formula & symmetry & case & functional & remark & E$_{f}$ (close antisite pair) [eV] \\
\hline
Co$_{2}$Al$_{5}$ & P6$_{3}$/mmc & interchange of one Al atom and one Co atom, charge: 0 & r²SCAN & - & 1.89 \\
painite (CaAl$_{9}$ZrO$_{15}$(BO$_{3}$)) & - & interchange of one B atom and one Zr atom, charge: 0 & r²SCAN & ends as another defect, in which an exchanged atom lies far from the site that it was given & 2.12 \\
B2 YMg & Pm-3m & Mg and Y on each other's sites, charge: 0 & r²SCAN & - & 1.06 \\
Hf$_{3}$Ni$_{4}$Ge$_{4}$ & Immm & interchange of one Ge atom and one Ni atom, charge: 0 & r²SCAN & - & 1.85 \\
6H-BaRuO3 & P63/mmc & Ba and Ru on each other's sites, charge: 0 & r²SCAN & - & 7.15 \\
beta-MnO2 & P42/mnm & Mn and O on each other's sites, charge: 0 & r2SCAN+U & ends as another defect, in which an exchanged atom lies far from the site that it was given & 9.52 \\
PrNi$_{4}$B & P6/mmm & interchange of one B atom and one Ni atom, charge: 0 & r²SCAN & - & 1.51 \\
Mn2FeAl3 & P4/mmm & Fe and Mn on each other's sites, charge: 0 & r²SCAN & - & 0.31 \\
LaPtIn & P-62m & interchange of one In atom and one Pt atom, charge: 0 & r²SCAN & - & 1.60 \\
Sb$_{3}$O$_{2}$F$_{5}$ & P2/c & interchange of one F atom and one O atom, charge: 0 & r2SCAN+rVV10 & - & 0.37 \\
LaInO$_{3}$ & P6$_{3}$cm & interchange of one In atom and one La atom, charge: 0 & r²SCAN & - & 1.15 \\
VMoO2 & Pc & Mo and V on each other's sites, charge: 0 & r2SCAN+U & - & 1.15 \\
Ca2MnSbO6 & P21/m & Mn and Sb on each other's sites, charge: 0 & r2SCAN+U & - & 0.38 \\
ZrTiSe$_{4}$ & P2/m & interchange of one Ti atom and one Zr atom, charge: 0 & r2SCAN+rVV10 & - & -0.06 \\
Zr$_{2}$CoSi$_{2}$ & C2/m & interchange of one Co atom and one Si atom, charge: 0 & r²SCAN & - & 2.17 \\
Pd$_{5}$Te & C2/m & interchange of one Pd atom and one Te atom, charge: 0 & r²SCAN & - & 0.78 \\